amorphous In-Ga-Zn-O (In:Ga:Zn = 1:1:4), Zn atom (bonded to 4 O and 1 H; to 5 O without the defect; 1.95 Å from the defect) at an O vacancy holding one H (charge +1; as H on metal; the missing O was bonded to 1 In, 1 Ga and 1 Zn; nearest metals In at 1.8 Å, Zn at 2.5 Å, Ga at 2.6 Å, In at 3.2 Å and Zn at 3.4 Å) / DFT (r2SCAN) (remark: such values missed their lab check; a learned potential made the glass) / ⁶⁷Zn quadrupole coupling C_Q (eQV_zz/h): -14.8 MHz / electric-field-gradient (EFG) asymmetry η: 0.89
low-density a-InGaZnO₄ model with ρ = 4.75 g·cm⁻³, Zn atom (bonded to 4 O; 2.51 Å from the defect) at interstitial H (charge +1; as a hydroxyl; nearest metals Zn at 2.5 Å, In at 2.6 Å, Ga at 2.6 Å, Zn at 2.6 Å and Zn at 2.8 Å) / LAK on r2SCAN geometries (remark: such values missed their lab check; a learned potential made the glass; includes a lasting rearrangement of the glass) / ⁶⁷Zn quadrupole coupling C_Q (eQV_zz/h): -37.8 MHz
a-InZnO (In:Zn = 1:2), Zn atom (bonded to 4 O; 2.49 Å from the defect) at interstitial H (charge -1; as a hydroxyl; nearest metals Zn at 2.5 Å, Zn at 2.5 Å, Zn at 2.7 Å, In at 2.9 Å and Zn at 3.1 Å) / LAK on r2SCAN geometries (remark: such values missed their lab check; a learned potential made the glass; it may ionize in a larger cell; metals trap two of the electrons, and in HSE06 such forms are almost never as stable as charge +1; includes a lasting rearrangement of the glass; the sign means little, as η is near 1) / ⁶⁷Zn quadrupole coupling C_Q (eQV_zz/h): -14.9 MHz
amorphous In-Ga-Zn-O (In:Ga:Zn = 5:1:3), Zn atom (bonded to 4 O at 1.92 to 2.18 Å), quenched, defect-free, sample ID 2 / LAK on r2SCAN geometries (remark: such values missed their lab check; a learned potential made the glass) / ⁶⁷Zn quadrupole coupling C_Q (eQV_zz/h): 34.0 MHz
amorphous In-Ga-Zn-O (In:Ga:Zn = 5:1:6), Zn atom (bonded to 5 O; 3.70 Å from the defect) at an O vacancy (charge +2; the missing O was bonded to 1 In, 1 Ga and 2 Zn; nearest metals In at 2.2 Å, Zn at 2.6 Å, Zn at 2.8 Å, Ga at 2.9 Å and Zn at 3.0 Å) / LAK on r2SCAN geometries (remark: such values missed their lab check; a learned potential made the glass; the structure isn't a minimum in HSE06) / ⁶⁷Zn quadrupole coupling C_Q (eQV_zz/h): 14.1 MHz
amorphous In-Ga-Zn-O (In:Ga:Zn = 1:1:2), Zn atom (bonded to 4 O at 1.92 to 2.04 Å), quenched, defect-free, sample ID 1 / HSE06 on r2SCAN geometries (remark: such values missed their lab check; a learned potential made the glass) / ⁶⁷Zn quadrupole coupling C_Q (eQV_zz/h): -16.0 MHz
a-GaZnO (Ga:Zn = 1:2), Zn atom (bonded to 4 O; 3.69 Å from the defect) at interstitial H (charge +1; as a hydroxyl; nearest metals Zn at 2.3 Å, Ga at 2.4 Å, Ga at 2.8 Å, Zn at 3.0 Å and Zn at 3.1 Å) / HSE06 on r2SCAN geometries (remark: such values missed their lab check; a learned potential made the glass; includes a lasting rearrangement of the glass) / ⁶⁷Zn quadrupole coupling C_Q (eQV_zz/h): -17.4 MHz
amorphous In-Ga-Zn-O (In:Ga:Zn = 1:2:1), Zn atom (bonded to 4 O; 3.11 Å from the defect) at an O vacancy holding one H (charge -1; as H on metal; the missing O was bonded to 3 In and 1 Ga; nearest metals Ga at 2.3 Å, In at 2.3 Å, In at 2.4 Å, In at 2.5 Å and Zn at 3.1 Å) / LAK on r2SCAN geometries (remark: such values missed their lab check; a learned potential made the glass; it may ionize in a larger cell; metals trap two of the electrons, and in HSE06 such forms are almost never as stable as charge +1; includes a lasting rearrangement of the glass) / ⁶⁷Zn quadrupole coupling C_Q (eQV_zz/h): 20.4 MHz
amorphous In-Ga-Zn-O (In:Ga:Zn = 1:3:6), Zn atom (bonded to 4 O; 3.50 Å from the defect) at an O vacancy (charge 0; the missing O was bonded to 1 In, 1 Ga and 1 Zn; nearest metals Ga at 1.7 Å, In at 1.8 Å, Zn at 2.5 Å, Zn at 3.3 Å and Zn at 3.5 Å) / LAK on r2SCAN geometries (remark: such values missed their lab check; a learned potential made the glass) / ⁶⁷Zn quadrupole coupling C_Q (eQV_zz/h): 23.2 MHz
amorphous In-Ga-Zn-O (In:Ga:Zn = 3:1:1), Zn atom (bonded to 5 O at 1.97 to 2.15 Å), quenched, defect-free, sample ID 2 / LAK on r2SCAN geometries (remark: such values missed their lab check; a learned potential made the glass; the sign means little, as η is near 1) / ⁶⁷Zn quadrupole coupling C_Q (eQV_zz/h): 22.2 MHz
amorphous In-Ga-Zn oxide (In:Ga:Zn = 2:1:3), Zn atom (bonded to 4 O; 3.48 Å from the defect) (the higher in coupling of 2 such) at an O vacancy (charge 0; the missing O was bonded to 2 In and 1 Zn; nearest metals Zn at 1.7 Å, In at 1.9 Å, In at 2.1 Å, In at 3.3 Å and Zn at 3.5 Å) / DFT (r2SCAN) (remark: such values missed their lab check; a learned potential made the glass; it may ionize in a larger cell) / ⁶⁷Zn quadrupole coupling C_Q (eQV_zz/h): 23.1 MHz / electric-field-gradient (EFG) asymmetry η: 0.53
a-InZnO (In:Zn = 1:3), Zn atom (bonded to 5 O; to 4 O without the defect; 3.83 Å from the defect) at an O vacancy holding one H (charge -1; as H on metal; the missing O was bonded to 4 Zn; nearest metals Zn at 1.3 Å, Zn at 1.7 Å, Zn at 1.7 Å, Zn at 2.8 Å and In at 3.3 Å) / DFT (r2SCAN) (remark: such values missed their lab check; a learned potential made the glass; it may ionize in a larger cell; metals trap two of the electrons, and in HSE06 such forms are almost never as stable as charge +1; includes a lasting rearrangement of the glass) / ⁶⁷Zn quadrupole coupling C_Q (eQV_zz/h): -10.7 MHz / electric-field-gradient (EFG) asymmetry η: 0.08
amorphous In-Ga-Zn-O (In:Ga:Zn = 3:1:2), Zn atom (bonded to 4 O at 1.91 to 2.05 Å), quenched, defect-free, sample ID 7 / HSE06 on r2SCAN geometries (remark: such values missed their lab check; a learned potential made the glass) / ⁶⁷Zn quadrupole coupling C_Q (eQV_zz/h): 33.0 MHz
amorphous In-Ga-Zn-O (In:Ga:Zn = 2:1:2), Zn atom (bonded to 5 O at 1.97 to 2.22 Å), quenched, defect-free, sample ID 3 / LAK on r2SCAN geometries (remark: such values missed their lab check; a learned potential made the glass; the sign means little, as η is near 1) / ⁶⁷Zn quadrupole coupling C_Q (eQV_zz/h): -20.7 MHz
amorphous In-Ga-Zn-O (In:Ga:Zn = 3:2:1), Zn atom (bonded to 5 O; 4.00 Å from the defect) at an O vacancy (charge 0; the missing O was bonded to 3 In and 1 Ga; nearest metals Ga at 1.4 Å, In at 1.8 Å, In at 2.3 Å, In at 2.9 Å and Ga at 3.7 Å) / LAK on r2SCAN geometries (remark: such values missed their lab check; a learned potential made the glass; the structure isn't a minimum in HSE06) / ⁶⁷Zn quadrupole coupling C_Q (eQV_zz/h): -23.5 MHz
amorphous Ga-Zn oxide (Ga:Zn = 1:1), Zn atom (neighbours O at 1.95, 1.96 and 2.15 Å; H at 1.64 Å; nearest metal Ga at 2.81 Å; 1.64 Å from the defect) at an O vacancy holding one H (charge -1; as H on metal; the missing O was bonded to 2 Ga and 2 Zn; nearest metals Ga at 1.5 Å, Ga at 1.6 Å, Zn at 1.9 Å, Zn at 2.4 Å and Zn at 2.9 Å) / HSE06 on r2SCAN geometries (remark: such values missed their lab check; a learned potential made the glass; metals trap two of the electrons, and in HSE06 such forms are almost never as stable as charge +1) / ⁶⁷Zn quadrupole coupling C_Q (eQV_zz/h): 22.4 MHz / electric-field-gradient (EFG) asymmetry η: 0.12
amorphous In-Ga-Zn oxide (In:Ga:Zn = 1:3:2), Zn atom (bonded to 4 O at 1.93 to 2.02 Å), defect-free, quenched sample 7 / HSE06 on r2SCAN geometries (remark: such values missed their lab check; a learned potential made the glass) / ⁶⁷Zn quadrupole coupling C_Q (eQV_zz/h): 23.1 MHz
amorphous In-Ga-Zn-O (In:Ga:Zn = 4:2:3), Zn atom (bonded to 4 O at 1.89 to 2.11 Å), quenched, defect-free, sample ID 3 / r2SCAN with semicore states (remark: such values missed their lab check; a learned potential made the glass; the sign means little, as η is near 1) / ⁶⁷Zn quadrupole coupling C_Q (eQV_zz/h): -26.1 MHz
a-GaZnO (Ga:Zn = 2:1), Zn atom (bonded to 4 O at 1.92 to 2.10 Å), quenched, defect-free, sample ID 1 / r2SCAN with semicore states (remark: such values missed their lab check; a learned potential made the glass) / ⁶⁷Zn quadrupole coupling C_Q (eQV_zz/h): -26.6 MHz
amorphous In-Ga-Zn-O (In:Ga:Zn = 2:1:1), Zn atom (bonded to 4 O; 3.07 Å from the defect) at interstitial H (charge -1; as a hydroxyl; nearest metals Ga at 2.5 Å, Ga at 2.6 Å, In at 2.8 Å, Ga at 3.1 Å and Ga at 3.1 Å) / HSE06 on r2SCAN geometries (remark: such values missed their lab check; a learned potential made the glass; it may ionize in a larger cell; metals trap two of the electrons, and in HSE06 such forms are almost never as stable as charge +1; includes a lasting rearrangement of the glass) / ⁶⁷Zn quadrupole coupling C_Q (eQV_zz/h): 20.0 MHz
amorphous In-Ga-Zn-O (In:Ga:Zn = 4:1:1), Zn atom (with a share of the trapped electrons; neighbours O at 1.94, 1.98 and 2.02 Å; nearest metal In at 2.80 Å; 2.51 Å from the defect) at interstitial H (charge -1; as a hydroxyl; nearest metals In at 2.3 Å, Zn at 2.4 Å, In at 2.5 Å, Zn at 2.5 Å and In at 2.7 Å) / LAK on r2SCAN geometries (remark: such values missed their lab check; a learned potential made the glass; it may ionize in a larger cell; metals trap two of the electrons, and in HSE06 such forms are almost never as stable as charge +1) / ⁶⁷Zn quadrupole coupling C_Q (eQV_zz/h): 18.5 MHz / electric-field-gradient (EFG) asymmetry η: 0.12